First-principles data

Within r2SCAN shifted to the HSE06 gap, CeN3Nb [P2_1/m] is found to have a computed blueshift of the absorption onset from the bandgap of 0.10 eV, an optical absorption edge at 10 μm⁻¹ (direct transitions only) of 2.32 eV, a direct contribution to the absorption coefficient at 589 nm of 0.00 per μm and a theoretical maximum power conversion efficiency of a 0.5 μm thick solar cell from direct absorption of 18.1 %.

As6Ca5In2 [Pbam] was studied in r2SCAN+rVV10 shifted to the HSE06 gap, where its computed blueshift of the absorption onset from the bandgap equals 0.53 eV, its optical absorption edge at 10 μm⁻¹ (direct transitions only) equals 2.11 eV, its direct contribution to the absorption coefficient at 589 nm equals 10 per μm and its theoretical maximum power conversion efficiency of a 0.5 μm thick solar cell from direct absorption equals 20.1 %.

Within r2SCAN shifted to the HSE06 gap + SOC, Cs3Sc2Te6Y [C2/m] is found to have a computed blueshift of the absorption onset from the bandgap of 0.67 eV, an optical absorption edge at 10 μm⁻¹ (direct transitions only) of 2.39 eV, a direct contribution to the absorption coefficient at 589 nm of 1.6 per μm and a theoretical maximum power conversion efficiency of a 0.5 μm thick solar cell from direct absorption of 13.0 %.

Within r2SCAN+rVV10 shifted to the HSE06 gap, AcTe6Tl3U2 [C2/m] is found to have a computed blueshift of the absorption onset from the bandgap of 0.37 eV, an optical absorption edge at 10 μm⁻¹ (direct transitions only) of 1.41 eV, a direct contribution to the absorption coefficient at 589 nm of 8.8 per μm and a theoretical maximum power conversion efficiency of a 0.5 μm thick solar cell from direct absorption of 22.1 %.

Within r2SCAN+rVV10 shifted to the HSE06 gap, C28H22Cl4N2Pt [P-1] is found to have a computed blueshift of the absorption onset from the bandgap of 0.06 eV, an optical absorption edge at 10 μm⁻¹ (direct transitions only) of 3.99 eV, a direct contribution to the absorption coefficient at 589 nm of 0.00 per μm and a theoretical maximum power conversion efficiency of a 0.5 μm thick solar cell from direct absorption of 6.4 %.

Within r2SCAN+U shifted to the HSE06 gap, LaMn2AmO6 [Pmc21] is found to have a computed blueshift of the absorption onset from the bandgap of 0.63 eV, an optical absorption edge at 10 μm⁻¹ (direct transitions only) of 2.69 eV, a direct contribution to the absorption coefficient at 589 nm of 3.4 per μm and a theoretical maximum power conversion efficiency of a 0.5 μm thick solar cell from direct absorption of 14.1 %.

Within r2SCAN+rVV10 shifted to the HSE06 gap, Na2CdTe2 [Ibam] is found to have a computed blueshift of the absorption onset from the bandgap of 0.10 eV, an optical absorption edge at 10 μm⁻¹ (direct transitions only) of 3.01 eV, a direct contribution to the absorption coefficient at 589 nm of 0.00 per μm and a theoretical maximum power conversion efficiency of a 0.5 μm thick solar cell from direct absorption of 15.2 %.

CoAmO3 [C2/m] was studied in r2SCAN+U shifted to the HSE06 gap, where its computed blueshift of the absorption onset from the bandgap equals 0.13 eV, its optical absorption edge at 10 μm⁻¹ (direct transitions only) equals 2.61 eV, its direct contribution to the absorption coefficient at 589 nm equals 0.00 per μm and its theoretical maximum power conversion efficiency of a 0.5 μm thick solar cell from direct absorption equals 10.4 %.